First-principles data

When the reaction Ru(cymene)(tmm)* + O* → Ru(tmm)* + cyclo[C(CH(CH3)2)CH(O)CHC(CH3)CHCH]* on Ru(0001) (cymene: p-cymene, tmm: trimethylenemethane) is calculated with rev-vdW-DF2 (remark: this method puts whole depositions too far uphill), the reaction energy (each species adsorbed separately) is -1.52 eV.
We ran HSE06 (partly with r2SCAN force constants) + T-matrix and Boltzmann transport on phosphorus incorporated on the gallium sublattice in α-gallium oxide (uncharged defects at 1E20/cm3, mean over crystal directions) (remark: the same calculation in r2SCAN missed its lab check) and found that its lattice thermal conductivity at 300 K (with only the defect's mass change) is 14.4 W/(m K) and its lattice thermal conductivity at 300 K (with only the defect's force-constant change) is 12.7 W/(m K).
We ran ωB97M-V//ωB97X-D3(BJ) on the gas-phase dissociative ionization e⁻ + InMe2Ph → InMePh⁺ + CH3 + 2 e⁻ (remark: not checked against measurements) and found that its thermochemical threshold energy at 0 K is 8.56 eV.
We ran DD-PBE0 on HSE06 geometries on nitrogen incorporated on the oxygen sublattice in theta-alumina in C2/m (charge 0, spin 1/2, on the O site with 3 Al at a mean 1.79 Å, about Cs symmetry, nucleus: O with 4 Al at 1.79 to 2.00 Å, 2.86 Å from the atom with the most spin, mean of 2 alike) and found that its isotropic ¹⁷O hyperfine coupling a is -0.97 MHz, its axial ¹⁷O hyperfine coupling b (A∥ = a + 2b) is -1.23 MHz, its quadrupole coupling eQVzz/h of ¹⁷O is -0.93 MHz and its net spin on the atom (in its Voronoi cell) is 0.005 electrons.
When an O atom (bonded to 2 In and 2 Zn; 3.12 Å from the defect) at an O vacancy holding one H (charge -1; as H on metal; the missing O was bonded to 2 Ga and 1 Zn; nearest metals Ga at 1.9 Å, Zn at 2.5 Å, Ga at 2.9 Å, Ga at 3.1 Å and In at 3.6 Å) in amorphous-phase InGaZnO4 is calculated with r2SCAN meta-GGA (remark: not checked against measurements; a learned potential made the glass; metals trap two of the electrons, and in HSE06 such forms are almost never as stable as charge +1; includes a lasting rearrangement of the glass; without the cell's charged background, about 0.2 eV higher per unit of positive charge; with the core hole its sign may differ), the initial-state O 1s binding-energy shift (relative to its element's mean in the defect-free film) is -0.53 eV and the initial-state O 1s binding-energy shift (relative to the same atom without the defect) is 0.18 eV.
We ran HISS on a Si dangling bond (backed by two Si and one O) near the interface of SiO2 on Si(001) under 1.5% biaxial tension (0.7 Å into the Si from interface 2, total charge 0, reaction: Si• + H2 → Si-H + H) (remark: one path at one site in one model; the released atom ends up bonded, not free; the same calculation in HSE06 missed its lab check) and found that its energy of the initial state relative to the neutral dangling bond alone and H2 in the gas is 0.53 eV, its energy of the transition state relative to the neutral dangling bond alone and H2 in the gas is 1.20 eV and its reaction energy from separated reactants to separated products is 1.09 eV.
When an ordered monolayer of the thiol C11H25NS (R-SH → RS* + H*, R = 11-aminoundecyl, H* on a surface anion) on HfO2(-111) (monoclinic, clean surface) is calculated with rev-vdW-DF2 (remark: this kind of calculation missed its lab check; at one density or more, protons moved, so the layer isn't quite the equation's product), the packing density with the lowest energy per molecule (out of 2.29 and 4.58) is 2.29 molecules/nm².
We ran PBEsol + Boltzmann transport with a constant mean free path on CaPd5 in P6/mmm (cell and coordinates from the r²SCAN meta-GGA) (remark: the same calculation in r2SCAN missed its lab check; the mean Hall coefficient's sign depends on the scattering that is assumed) and found that its ordinary weak-field Hall coefficient at 295 K (negative if electron-like) (field along a) is -0.042 ×10⁻¹⁰ m³/C, its ordinary weak-field Hall coefficient at 295 K (negative if electron-like) (field along c) is 0.927 ×10⁻¹⁰ m³/C and its ordinary weak-field Hall coefficient at 295 K (negative if electron-like) (averaged over directions) is 0.281 ×10⁻¹⁰ m³/C.